First-principles data

rev-vdW-DF2 run on amorphous SiO2 with 4.1 OH per nm², band of the O-H stretch of hydrogen-bonded OH bonded to Si (the 3rd highest in wavenumber of 3 such; one mode per cell) at the reacting site after the step O-H* + SiMe3(NC4H8) → O-SiMe2(NC4H8)* + CH4, 1.5 nm² cell (remark: such values missed their lab check in r2SCAN+rVV10; one small patch, and a learned potential made the glass; the product may have lower forms) finished: harmonic vibrational wavenumber ν̃ = 1984 cm⁻¹